r2SCAN+rVV10 gives orthorhombic ZnRb2Se2 [Ibam] an enthalpy of formation of -1.22 eV/atom.